When chalcopyrite copper gallium sulfide is calculated with DD-r2SCANH, the theoretical largest gap near E_F is 2.239 eV and the theoretical HOMO-LUMO gap is 2.239 eV. Experimentally, it has a band gap of 2.5 eV (chalcopyrite, 298 K, direct). When alpha-quartz germanium dioxide is calculated with r2SCAN0, the theoretical largest gap near E_F is 6.643 eV and the theoretical HOMO-LUMO gap is 6.643 eV. As measured, it has a band gap of 6.6 eV (hexagonal, quartz type). When Ge replacing N (GeN) in AgNCO (P21/m) (1/8 substitution) is calculated with r2SCANh, the theoretical largest gap near E_F is 1.579 eV, the theoretical HOMO-LUMO gap is 1.303 eV, the cell spin magnetic moment is 1 Bohr magnetons and the largest local spin magnetic moment μ_spin is 0.086 Bohr magnetons. We ran HISS on a neutral Te vacancy (VTe) (site 2 of 2) in Cd3S2Te (Cm) (36-site supercell) (remark: doubtful: the step to a band edge, which was taken from another method's bands, may not hold here) and found that its theoretical largest gap near E_F is 2.052 eV and its theoretical HOMO-LUMO gap is 2.052 eV.